{"formula": "HfO2 + 12.5 at.% Tm (cation basis), orthorhombic Pbca, antipolar, with 3.12% of O sites empty to balance the dopant charge", "case": "stress-free, one quasi-random Hf28Tm4O62 cell", "xc": "r2SCAN meta-GGA", "remark": "not checked against measurements; 4f levels left out", "calculated band gap Eg (counting any defect levels) [eV]": 4.4}
{"formula": "the 180° domain wall on (11-20) in R3c LiNbO3", "case": "the Y wall, at -2% biaxial strain across the polar axis", "xc": "HSE06 on r2SCAN+rVV10 geometries", "remark": "not checked against measurements", "calculated band gap Eg (of a single domain, on the supercell's k-mesh) [eV]": 5.0, "calculated band gap Eg (with the walls, on the supercell's k-mesh) [eV]": 4.5, "VBM shift relative to a single domain [eV]": 0.09, "conduction band edge relative to a single domain's [eV]": -0.39}
{"formula": "bilayer of GaSe-type GaInS2 (S-Ga-In-S from the bottom) on ZrS2 in AbC AccA stacking", "case": "sites lettered from the bottom, anions in capitals, strained to a common lattice", "xc": "HSE06 on r2SCAN+rVV10 geometries", "remark": "not checked against measurements", "calculated band gap Eg [eV]": 1.6}
{"formula": "wurtzite ZnO co-doped with Na (8.33% of cation sites) and Ga (8.33% of cation sites)", "case": "stress-free, one quasi-random Zn40Na4Ga4O48 cell", "xc": "HSE06 on r2SCAN+rVV10 geometries", "remark": "this method missed its lab check", "calculated band gap Eg (counting any defect levels) [eV]": 2.3}
{"formula": "SrHfO3 (perovskite, 8 f.u.) with 1 La-for-Sr and 1 Na-for-Sr substitutions", "case": "lowest arrangement found, stress-free, space group Pm", "xc": "DFT-LDA", "remark": "not checked against measurements", "calculated band gap Eg [eV]": 4.2}
{"formula": "van der Waals bilayer of monolayer H-MoTe2 on polar monolayer CuBiP2S6", "case": "√3×√3 on 1×1 cells, rotated by 30°, the polar layer strained to fit, the polar layer's dipole towards H-MoTe2, which lies on its side with the Cu", "xc": "HSE06 on r2SCAN+rVV10 geometries", "remark": "not checked against measurements", "calculated band gap Eg [eV]": 1.5}
{"formula": "layered hexagonal GaN alloyed with Zn and Hf (8.33% and 8.33% of the cation sublattice, respectively), flat layers imposed", "case": "clamped to the wurtzite phase's (0001) plane at +2% biaxial strain, one quasi-random Ga40Zn4Hf4N48 cell", "xc": "r2SCAN meta-GGA", "remark": "the same calculation in HSE06 missed its lab check", "calculated band gap Eg (counting any defect levels) [eV]": 1.8}
{"formula": "MgCl2 on HfS2 (antiparallel heterobilayer, AbC AcB stacking)", "case": "sites lettered from the bottom, anions in capitals, strained to a common lattice", "xc": "HSE06 on r2SCAN+rVV10 geometries", "remark": "not checked against measurements", "calculated band gap Eg [eV]": 2.1}
{"formula": "polar Pca2₁ phase of Hf0.5Zr0.5O2 with 6.25 cat.% Mg and compensating vacancies on 3.12% of O sites", "case": "(001) film at 0% biaxial strain, one quasi-random Hf15Zr15Mg2O62 cell, uniform polarization reversal with the polar and spacer layers swapping roles", "xc": "HSE06 on r2SCAN+rVV10 geometries", "calculated band gap Eg (at the transition state) [eV]": 5.4}
{"formula": "single-layer AlInSe2Te with the α-In2Se3 structure, layer sequence Se–Al–Te–In–Se from the bottom", "case": "relaxed from a polar start, fourfold metal below and sixfold above", "xc": "PBEsol with spin-orbit coupling", "remark": "not checked against measurements; rough, as the gap is nearly or fully closed; the polar form is unstable; another form is lower than the polar one", "calculated band gap Eg [eV]": 0.1}
{"formula": "sphalerite-type BeO with Mg occupying 8.33% of the cation sublattice", "case": "stress-free, one quasi-random Be44Mg4O48 cell", "xc": "r2SCAN meta-GGA", "remark": "the same calculation in HSE06 missed its lab check", "calculated band gap Eg (counting any defect levels) [eV]": 7.6}
{"formula": "rutile TiO2 with 1 La for Ti and 1 interstitial Li in 16 formula units", "case": "lowest arrangement found, stress-free, space group P1", "xc": "DD-PBE0 on r2SCAN+rVV10 geometries", "remark": "not checked against measurements; the rutile cell is partly reconstructed; the rutile cell can't hold a distortion that may lower it", "calculated band gap Eg [eV]": 3.3}